Formula  Symmetry  Method  Result
Hf2SnZrSe8  P3m1  LDA  calculated smallest direct gap 0.993 eV
ZrAl2Si2  P-3m1  r²SCAN  density 3.688 g/cm³; mean distance to the nearest neighbour 2.529 Å; lattice constant a 4.138 Å; lattice constant c 6.113 Å; mean distance from the Zr site to its 6 nearest neighbours 2.834 Å